Crystal  Space group  Theory  Result
HgGa4Sb4Se  R3m  r2SCAN+rVV10  nearest neighbours (Ga–Se) 2.42 Å; nearest neighbours (Ga–Sb) 2.64 Å; nearest neighbours (Hg–Sb) 2.72 Å
Sb2AsSe  #8  r2SCAN+rVV10  nearest neighbours (Sb–As) 2.68 Å; nearest neighbours (Sb–Se) 2.82 Å
kutnahorite (CaMn(CO3)2)  -  r2SCAN+U  nearest neighbours (C–O) 1.29 Å; nearest neighbours (Mn–O) 2.19 Å; nearest neighbours (Ca–O) 2.37 Å
MgTe2O5  Pbcn  r2SCAN meta-GGA  nearest neighbours (Te–O) 1.86 Å; nearest neighbours (Mg–O) 2.08 Å
YIn4Br7  #12  r2SCAN+rVV10  nearest neighbours (Y–Br) 2.75 Å; nearest neighbours (In–Br) 2.88 Å
Mg8ZnN6  P63/mcm  r2SCAN meta-GGA  nearest neighbours (Zn–N) 1.96 Å; nearest neighbours (Mg–N) 1.99 Å
YCoC  #131  r2SCAN meta-GGA  nearest neighbours (Co–C) 1.82 Å; nearest neighbours (Y–C) 2.51 Å
ordered W0.5Mo0.5S2  #187  r2SCAN+rVV10  nearest neighbours (Mo–S) 2.40 Å; nearest neighbours (W–S) 2.41 Å
TiP2O7  Pa-3  r2SCAN meta-GGA  nearest neighbours (P–O) 1.51 Å; nearest neighbours (Ti–O) 1.93 Å
Bi2Se  #164  r2SCAN+rVV10  nearest neighbours (Bi–Se) 2.90 Å; nearest neighbours (Bi–Bi) 3.02 Å
EuOI  #129  r2SCAN+rVV10  nearest neighbours (Eu–O) 2.30 Å; nearest neighbours (Eu–I) 3.41 Å
BiSb3Te6  #166  r2SCAN+rVV10  nearest neighbours (Sb–Te) 3.00 Å; nearest neighbours (Bi–Te) 3.06 Å
tetragonal CuCr2O4  #141  r2SCAN+U  nearest neighbours (Cu–O) 1.97 Å; nearest neighbours (Cr–O) 1.98 Å
Zr4SiC3  #194  r2SCAN meta-GGA  nearest neighbours (Zr–C) 2.27 Å; nearest neighbours (Zr–Si) 2.85 Å
Bi5Ru2O12  #12  r2SCAN meta-GGA  nearest neighbours (Ru–O) 1.95 Å; nearest neighbours (Bi–O) 2.32 Å
FeSnRuO6  #102  r2SCAN meta-GGA  nearest neighbours (Ru–O) 1.94 Å; nearest neighbours (Fe–O) 1.99 Å; nearest neighbours (Sn–O) 2.04 Å